cubic GaZrPt₂ [Fm3̄m]
functional: r²SCAN
400–700 nm absorption cross section per volume of a sphere in water in the small-particle limit: 20 μm²/μm³
700–1350 nm absorption cross section per volume of a sphere in water in the small-particle limit: 6.4 μm²/μm³

orthorhombic Al₂Ba₃Ge₂ [Immm]
functional: r²SCAN
400–700 nm absorption cross section per volume of a sphere in water in the small-particle limit: 13 μm²/μm³
700–1350 nm absorption cross section per volume of a sphere in water in the small-particle limit: 4.3 μm²/μm³

tetragonal Sc₂Eu₂Ge₂O [I4/mmm]
functional: r²SCAN
400–700 nm absorption cross section per volume of a sphere in water in the small-particle limit: 17 μm²/μm³
700–1350 nm absorption cross section per volume of a sphere in water in the small-particle limit: 5.6 μm²/μm³

monoclinic AlAu₃Y [P2₁/m]
functional: r²SCAN
400–700 nm absorption cross section per volume of a sphere in water in the small-particle limit: 20 μm²/μm³
700–1350 nm absorption cross section per volume of a sphere in water in the small-particle limit: 4.2 μm²/μm³